Crystal; Space group; System; Functional; Remark; Result
the gas-phase dissociation Si(iBu)Cl2 → SiCl2 + iBu; -; -; B2GP-PLYP-D3(BJ)//ωB97X-D3(BJ); not checked against measurements; BDE at 0 K 1.98 eV
bare β-Si3N4 (0001) surface; -; "Cl atom (bonded to Al, and to Si of the surface; one of 2 alike) of intact adsorbed AlCl3, adsorbed at an areal density of 0.67/nm²"; r²SCAN+rVV10; "the surface is metastable, as it has a lower form; at best metastable, as a reacted form is lower"; "r(Cl-Al) 2.36 angstrom; r(Cl_ads–Si_surf) 2.17 angstrom; height above the topmost non-hydrogen atom of the adsorbate-free surface 1.7 angstrom"
neutral C atom interacting with a neutral Pb atom in vacuum; -; positive sign corresponds to δ+ on Pb, lowest electronic state obtained; scalar-relativistic r²SCAN; -; "dipole at 1.1 Å internuclear separation 1.46 D; dipole at 1.2 Å internuclear separation 1.90 D; dipole at 1.3 Å internuclear separation 2.20 D; dipole at 1.4 Å internuclear separation 2.43 D; dipole at 1.5 Å internuclear separation 2.61 D; dipole at 1.6 Å internuclear separation 2.78 D"
zinc telluride; #216; glide on (111) with slip vector 1/2[1-10], on the shuffle plane, electron density n_e = 10×10²⁰ /cm³ (free carriers); PBEsol on r²SCAN geometries; not checked against measurements; γ_us (normal relaxation only) 495 mJ/m²